Calculated properties

Crystal  Symmetry  Case  Functional  Total spin magnetic moment of the cell [Bohr magnetons]  Largest local spin magnetic moment μ_spin [Bohr magnetons]
HgGa2S2Se2  C2  neutral vacancy on the gallium sublattice (VGa) (site 2 of 2), 35-atom cell  LDA  1  0.232
strontium tungstate  C2/c  tungsten-site aluminum (AlW), 1 in 4  mBEEF  3  0.608